DFT results

Compound & Space group & Case & Functional & Remark & Result \\
\hline
zinc-blende GaAs & F-43m & Ti on Ga's site, charge +1, no free-carrier scattering, 1e20 defects/cm³, 300 K, relaxation-time approximation & PBEsol (partly with r2SCAN force constants) + T-matrix and Boltzmann transport & the same calculation in r2SCAN missed its lab check on dopants that give free carriers; the defect's scattering is probably a little low; from a small supercell, whose images affect the defect strongly & frequency up to which the spectral thermal conductivity integrates to 50% of κ$_{lat}$ 1.4 THz; MFP below which phonons contribute 50% of the lattice thermal conductivity 150 nm \\
*Al(CH$_3$CH(CH$_2$)CH$_3$)3Cl + *TaCl$_4$ → *Al(CH$_3$CH(CH$_2$)CH$_3$)2Cl + *Ta(CH$_3$CH(CH$_2$)CH$_3$)Cl$_4$ over Al$_3$Ta(110) (Al-terminated) & - & - & optB88-vdW//rev-vdW-DF2 & this method puts whole depositions too far uphill; the program warned about an electronic state; a pose with a barely broken bond is lower & reaction energy for separately adsorbed reactants and products 0.66 eV \\
ZnF$_2$(110) facet & - & reaction Zn(acac)* + F* → Zn vacancy + ZnF(acac)(g) at a top Zn atom (originally bonded to 5 F), surface area of 1.65 nm² per cell & RPBE//r2SCAN+rVV10 & not checked against measurements & etch product desorption energy 1.07 eV \\
I⁻ production by DEA to gas-phase CI$_4$ with CI$_3$ as the neutral fragment & - & - & PBE0-D3(BJ)//ωB97X-D3(BJ) & not checked against measurements & 0 K thermochemical threshold energy -1.47 eV \\
gas-phase electron-impact dissociative ionization e + SiF$_2$(OSiH$_3$) → SiF$_2$⁺ + SiH$_3$O + 2e & - & - & r2SCAN-D4//ωB97X-D3(BJ) & not checked against measurements & 0 K thermochemical threshold energy 14.22 eV \\
pristine β-Si$_3$N$_4$(0001) & - & Cl atom (bonded to Si of the surface; Cl-surface Si 2.02 Å; one of 3 alike) of the adsorbed product of the step HfCl3* → HfCl2* + Cl* (earlier: HfCl4 dissociates at its bond to Cl), surface coverage 0.67 nm⁻² & r2SCAN on r2SCAN+rVV10 geometries & the surface is metastable, as it has a lower form; the product may have lower forms & net Bader charge of the chlorine atom in the ground state -0.74 e; Cl Bader charge (core-hole state, incl. hole charge) 0.03 e; increase in the adsorbate's Bader electron population with the core hole (an overestimate of the charge transfer) 0.22; spread of the Cl 2p3/2 initial-state shifts across like atoms (highest minus lowest) 0.22 eV \\
tetragonal (P42/nmc) Hf0.5Zr0.5O2 with Gd on 12.5% of the cation sites, Ti on 6.25% of the cation sites and compensating vacancies on 3.12% of the O sites & - & stress-free, one quasi-random Hf13Zr13Gd4Ti2O62 cell & DFT (PBEsol) & not checked against measurements; the tetragonal cell is distorted, and is tetragonal only on average & smallest pseudocubic lattice constant 5.096 angstrom; intermediate edge length of the pseudocubic cell 5.114 angstrom; longest cell edge in the pseudocubic setting 5.177 angstrom \\
isolated neutral Sc–Ta diatomic system & - & lowest electronic state found, classical scattering, repulsive part of the potential, vs. center-of-mass energy & scalar-relativistic LDA & not checked against measurements & transport cross section at 100 eV 4.03 Å²; transport cross section at 300 eV 2.58 Å²; transport cross section at 1000 eV 1.45 Å²; transport cross section at 3000 eV 0.768 Å² \\